Simulation summary

Q: What does r2SCAN+D3(BJ) give for TeSe₂ (space group C2)?
A: The mixing energy relative to Se and Te in the P3121 structure is -14.02 meV per atom.

Q: What does r2SCAN+rVV10 give for Te₅Se (space group C2) (remark: doubtful: it includes the strain energy of another functional's geometry)?
A: The mixing energy relative to Se and Te in the P3121 structure is -2.279 meV per atom.